Q: What does PBEsol give for the (010) facet of orthorhombic PtPdSi (platinum palladium silicide) [No. 38] (film thickness 3.7 Å)?
A: The γ_surf is 2.0 J m⁻².